Computed values

The (100) face of SrMnGe (P4/nmm, #129) (slab thickness = 9.9 Å) was studied in DFT-HSE06 (remark: doubtful), where its work function φ equals 2.89 eV.